We ran ωB97M-V//ωB97X-D3(BJ) on gaseous MoCl2(CO) (name: carbonyldichloromolybdenum) (remark: a ground state's spin is unsure) and found that its Mo(4d) character of the hole left by vertical ionisation is 66 %, its Cl(3p) character of the hole left by vertical ionisation is 31 % and its rms radius of the hole orbital for vertical ionization is 1.6 Å. When gaseous Mo(cod)(CO)2 (name: dicarbonyl(1,5-cyclooctadiene)molybdenum) is calculated with ωB97M-V//ωB97X-D3(BJ), the Mo(4d) character of the hole left by vertical ionisation is 73 %, the C(2p) character of the hole left by vertical ionisation is 12 %, the O(2p) character of the hole left by vertical ionisation is 10 % and the rms radius of the hole orbital for vertical ionization is 1.6 Å.